Within PBE0, V(O)–La(Hf) in monoclinic hafnium dioxide (P21/c, No. 14) (remark: at or just beyond a band edge in HSE06) is found to have a transition level above valence band (-2/-3) of 6.13 eV and a transition level below conduction band (-2/-3) of 0.32 eV.

The F(S) defect in NdPS (Pnma, No. 62) (4c (0.01, 0.25, 0.32)) was studied in r2SCAN with HSE06 band edges (remark: 4f levels left out), where its transition level above valence band (+1/0) equals 0.75 eV and its transition level below conduction band (+1/0) equals 0.02 eV.

Within HSE06, Cl on O's site in SrCa(CO3)2 (Pmc21) (site 2b at 0.5 0.15 0.88) (remark: further charges may be stable) is found to have a transition level above valence band (+1/0) of 3.88 eV, a transition level below conduction band (+1/0) of 2.91 eV, a transition level above valence band (0/-1) of 3.90 eV and a transition level below conduction band (0/-1) of 2.88 eV.

Within r2SCAN+rVV10 with HSE06 band edges, the V(Ag) defect in AlInAg2Te4 (I-4, No. 82) (2c (0, 0.5, 0.25)) is found to have a transition level above valence band (0/-1) of 0.05 eV and a transition level below conduction band (0/-1) of 1.48 eV.